compound, space group, theory, result
HgPbF₆, R3̄, PBEsol+D3, V/N 15 A^3/atom
Ca₂FeCo₃Si₂P₂, C2, PBEsol+DMFT, largest long-lived d-shell local moment in the paramagnetic state 0.191 μ_B; largest instantaneous d-shell moment m_inst 1.669 μ_B; quasiparticle mass renormalization 1.284
ordered Sr₀.₅Ca₀.₅SbO₂Cl, Amm2, DFT (PBEsol), VRH shear modulus G 20.30 GPa; isotropic Young's modulus in the Voigt–Reuss–Hill (VRH) scheme 54.14 GPa; isotropic Poisson ratio (VRH) 0.334; longitudinal acoustic velocity (polycrystalline average) 4.134 km s⁻¹; aggregate shear-wave velocity V_S 2.064 km s⁻¹
ordered ScSi₁.₅Ge₀.₅, R3̄m, DFT (PBEsol), V/N 16 A^3/atom